Q: What does r²SCAN+U give for Rb6PuO6 [R-3]?
A: The ΔE$_{f}$ is -1.9 eV atom⁻¹.